{"formula": "ScCu3Zn2", "sg": "P63/mmc, #194", "xc": "r²SCAN", "mean atomic volume [Å³/atom]": 14}
{"formula": "CaIn2Sb", "sg": "P4/mmm, #123", "case": "Sb-121 Moessbauer spectrometry", "xc": "r2SCAN+rVV10", "antimony isomer shift referenced to InSb [mm/s]": -1.20, "eQV_zz(Sb) [mm/s]": -11.14, "antimony electric field gradient (Vzz) [×10²¹ V/m²]": 25.4, "quadrupole asymmetry parameter for antimony": 0.00}